Calculated properties

Rb₃VO₄ (space group Pmmn)
functional: DFT-r2SCAN
magnetic moment per atom: 0.00 μ_B/atom

Mg₂Zn₅Ge₄TeO₁₈ (space group P3)
functional: DFT-PBEsol
ΔE_f: -1.72 eV/atom

wolframite InNbO₄
functional: r²SCAN+rVV10
calculated bandgap: 3.79 eV

Pr₄Zn₂P₂O₅ (space group Cmce)
functional: DFT-r2SCAN
remark: 4f moments left out
magnetic moment per atom: 0.00 μ_B/atom